DFT results

Crystal, Symmetry, Case, Functional, Remark, Surface energy [J/m²]
Ca35WN12Te18, P1, (010) surface, r²SCAN+rVV10, may be polar, 0.86
Tb2Au2Zn15(10-11) slab, "R-3m, #166", -, r2SCAN, -, 1.26
Ir7In(331) slab, "Fm-3m, #225", -, r2SCAN, -, 2.35
Hf3Cu4, I4/mmm, (107) surface, r2SCAN, -, 2.02
Hf3Zr6O, Cmc21, (021) surface, r2SCAN, -, 1.99
Ca8Mg8(AsO4)7(SeO4)F8(201) slab, "C2, #5", -, r2SCAN, perhaps lowered by a distortion, 0.73
Fe3Si2, R-3m, (10-11) surface, r2SCAN, -, 1.88
LuBi2O4Cl(001) slab, "P4/mmm, #123", -, r2SCAN, may be polar, 1.06
Ti6N(01-12) slab, "R-3, #148", -, r2SCAN, -, 2.39
BiSb15Br48(20-1) slab, "Cm, #8", -, r²SCAN+rVV10, -, 0.14
AgGe32Si31(310) slab, "P-43m, #215", -, r2SCAN, -, 1.37
HfNiSi(013) slab, "Pnma, #62", spin-paired calculation, r2SCAN, -, 2.33
MgHfCu4, F-43m, (211) surface, r2SCAN, -, 1.80
Pd5Se4(10-1) slab, "P21/c, #14", -, RPBE, -, 0.40
Sc3Ga2Ge3(001) slab, "Cmcm, #63", -, r2SCAN, -, 0.82
Fe3Co3Si2(11-20) slab, "R3m, #160", -, r2SCAN, -, 2.42
Ru2Ir(010) slab, "Cmcm, #63", -, r2SCAN, -, 2.90
Ga2AlAsTe3(010) slab, "Cm, #8", -, r2SCAN, -, 0.40
Mn3Co4Ge(116) slab, "I4/mmm, #139", -, RPBE, -, 2.05
Pd6Al(21-37) slab, "R-3m, #166", -, r2SCAN, perhaps lowered by a distortion, 1.50
Ca16HfGe15O48, P-1, (110) surface, r2SCAN, -, 1.33
Sc2OsZn(311) slab, "Fm-3m, #225", -, r2SCAN, -, 1.80
Ni2Pt3, P-1, (1-12) surface, r2SCAN, -, 1.72
Mn6Co5Ge(100) slab, "Cmmm, #65", -, r2SCAN, -, 2.17
CsBSe3(110) slab, "P21/c, #14", -, r2SCAN, -, 0.13
HfZr5N3(010) slab, "Cmmm, #65", -, r2SCAN, -, 2.21
Y3CBi(130) slab, "Cmmm, #65", -, r2SCAN, -, 0.96
Cu5Au4(301) slab, "I4/mmm, #139", -, r2SCAN, -, 1.16
CaPd4Ga6, P-6m2, (30-31) surface, r2SCAN, -, 1.03
Ti3Sn(041) slab, "Cmcm, #63", -, r2SCAN, -, 1.64
CaRh2O4, Pnma, (302) surface, r²SCAN+rVV10, -, 2.12
Mg2PtGe2(20-1) slab, "C2/m, #12", -, r2SCAN, -, 0.83